Computed values

ordered In0.8Ga0.2Sb0.4As0.6 (#8)
functional: PBEsol+D3(BJ)
enthalpy of mixing ΔH_mix from the Imm2 end members In4GaSb5 and In4GaAs5: 7.726 meV per atom